DFT results

Sn2GeSi [P21/m] by r2SCAN (remark: without LO-TO splitting) => highest zone-center phonon frequency 371 cm⁻¹
dhcp Al [P63/mmc] by PBE (remark: without LO-TO splitting) => highest zone-center phonon frequency 314 cm⁻¹